First-principles data

B1 TlCl, neutral vacancy on the Tl sublattice, 32-atom cell, Tl-rich | PBEsol (remark: doubtful) | formation energy: 1.75 eV
ordered Ga₀.₂Al₀.₈As₀.₆Sb₀.₄ (Cm, monoclinic), neutral antisite As on the Al sublattice (next to 2 As and 2 Sb), 30-atom cell, from the pure elements | PBEsol | formation energy: 1.71 eV
CsRbZrCl6 (F-43m), neutral Rb vacancy, 36-atom cell, from the pure elements | PBE | formation energy: 5.24 eV
CaPbB4C4 (I422), neutral Pb-on-Ca antisite, 40-atom cell, from the pure elements | BLYP (remark: doubtful: it includes the strain energy of another functional's geometry) | formation energy: 4.14 eV
η2-AlCu, neutral antisite Cu on the Al sublattice (next to 5 Al and 6 Cu), 30-atom cell, Al-rich | r2SCAN | formation energy: 0.99 eV
moncheite (PtTe₂), neutral O in an interstitial position, 27-atom cell, Te-rich | PBE+D3(BJ) | formation energy: 0.09 eV
MgCd₂O₃ (P-3m1, trigonal), neutral vacancy on the Mg sublattice, 24-atom cell, from the pure elements | revPBE+D3(BJ) (remark: doubtful: it includes the strain energy of another functional's geometry) | formation energy: 8.21 eV
VTaSe4 (P-6m2), neutral Se vacancy (next to 3 V), under -0.8% of biaxial strain in the (0001) plane, 24-atom cell, from the pure elements | LDA (remark: doubtful: it includes the strain energy of another functional's geometry) | formation energy: 1.71 eV
B2 TiZn, neutral vacancy on the Ti sublattice, 32-atom cell, Zn-rich | revTPSS (remark: doubtful: it includes the strain energy of another functional's geometry) | formation energy: 2.02 eV
TiS₃, neutral vacancy on the S sublattice (4-fold site) in a sheet, 32-atom cell, S-rich | r2SCAN | formation energy: 2.67 eV
SiGe (P3m1), neutral Ge vacancy (next to 4 Ge), 24-atom cell, Ge-rich | r2SCAN+rVV10 (remark: doubtful: it includes the strain energy of another functional's geometry) | formation energy: 3.03 eV
Ru3IrO8 (C2/m), neutral Ru vacancy (site 2 of 2), 24-atom cell, from the pure elements | PBE (remark: doubtful: it includes the strain energy of another functional's geometry) | formation energy: 3.99 eV
Si5C4Ge (Cm), neutral Si vacancy (next to 2 C), 30-atom cell, from the pure elements | PBE | formation energy: 0.83 eV
InAl3O6 (R3), neutral O vacancy (3-fold site), 40-atom cell, from the pure elements | SevenNet-0 (machine-learned potential) | formation energy: 6.43 eV
ordered TiTa₀.₅Nb₀.₅Ru₂ (P4/mmm, tetragonal), neutral B in an interstitial position, 32-atom cell, from the pure elements | SevenNet-0 (machine-learned potential) | formation energy: 0.91 eV
Ga₄Al₂P₃Sb₃ (P-4m2, tetragonal), neutral vacancy on the Ga sublattice (site 1 of 2), 24-atom cell, from the pure elements | PBE | formation energy: 2.33 eV
InGaAl2N4 (P-42m), neutral In vacancy, 32-atom cell, from the pure elements | r2SCAN | formation energy: 5.77 eV
ZnSiO3 (Imm2), neutral O vacancy (site 1 of 4), 30-atom cell, from the pure elements | PBE+D3(BJ) (remark: doubtful: it includes the strain energy of another functional's geometry) | formation energy: 5.74 eV
Hf₃InN₄ (Pm-3m, cubic), neutral antisite Hf on the In sublattice, 32-atom cell, from the pure elements | PET-MAD-S 1.6 (machine-learned potential) | formation energy: -4.60 eV
TaWSSe₃ (P3m1, trigonal), neutral vacancy on the Ta sublattice, 24-atom cell, from the pure elements | optB88-vdW | formation energy: 3.48 eV
ordered In₀.₅Al₀.₅Sb (P-4m2, tetragonal), neutral antisite Sb on the Al sublattice, 32-atom cell, from the pure elements | PET-MAD-S 1.6 (machine-learned potential) | formation energy: 1.54 eV
Ge₂Si (P3m1, trigonal), neutral vacancy on the Si sublattice (site 4 of 4), 48-atom cell, Ge-rich | SCAN (remark: doubtful: it includes the strain energy of another functional's geometry) | formation energy: 2.58 eV
ordered K₀.₅Rb₀.₅Au (Fm-3m, cubic), neutral vacancy on the Rb sublattice, 32-atom cell, from the pure elements | SevenNet-l3i5 (machine-learned potential) | formation energy: 1.20 eV
LiZnNbO4 (P4122), neutral Zn vacancy, 28-atom cell, from the pure elements | MACE-MPA-0+D3(BJ) (machine-learned potential) | formation energy: 5.12 eV
Cu (Fm-3m), neutral Cu vacancy, 27-atom cell, from the pure elements | LDA (remark: doubtful: it includes the strain energy of another functional's geometry) | formation energy: 1.42 eV; vs experimental value: Cu (fcc, Fm-3m): vacancy formation energy = 1.18 eV (dilatometry and X-ray lattice expansion)
TaSi₂C₃ (P3m1, trigonal), neutral vacancy on the Ta sublattice (site 1 of 2), 48-atom cell, from the pure elements | PBEsol | formation energy: 3.94 eV
YScInN3 (P3m1), neutral Y-on-In antisite, 24-atom cell, from the pure elements | LDA (remark: doubtful: it includes the strain energy of another functional's geometry) | formation energy: -4.12 eV
NbFeSb (F-43m), neutral Fe vacancy, 24-atom cell, from the pure elements | PBEsol | formation energy: 3.03 eV
SnSi₂Ge₃ (P3m1, trigonal), neutral vacancy on the Sn sublattice, 24-atom cell, from the pure elements | MACE-MPA-0 (machine-learned potential) | formation energy: 1.14 eV
ordered Sn₀.₇₅Si₀.₂₅O₂ (Cmmm, orthorhombic), neutral vacancy on the Sn sublattice (site 2 of 2), 24-atom cell, from the pure elements | MACE-MPA-0 (machine-learned potential) | formation energy: 10.81 eV
ordered InP₀.₅As₀.₅ (R3m, rhombohedral), neutral vacancy on the As sublattice (site 1 of 2), 32-atom cell, from the pure elements | MACE-MPA-0 (machine-learned potential) | formation energy: 1.76 eV
ordered GaP₀.₇₅As₀.₂₅ (Amm2, orthorhombic), neutral vacancy on the Ga sublattice (next to 4 P), 32-atom cell, from the pure elements | MACE-MPA-0 (machine-learned potential) | formation energy: 2.72 eV